Computed values

Calculations on sliding parallel WSi2N4 bilayer, from AbBcBbA BcCaCcB to AbBcBbA CaAbAaC stacking (under a normal load of 2 GPa, stacking sequence read from the bottom, uppercase = anion) with LDA (remark: the same calculation in r2SCAN+rVV10 missed its lab check) yield a shear domain wall width (Frenkel-Kontorova model) of 5.89 nm.
Calculations on a bilayer of H-WSeTe (Te-W-Se from the bottom) on H-WSeTe (Se-W-Te from the bottom) sliding from AbA BcB to AbA CaC stacking (sites lettered from the bottom, anions in capitals) with r²SCAN+rVV10 (remark: this method missed its lab check) yield a shear domain wall width (Frenkel-Kontorova model) of 4.54 nm.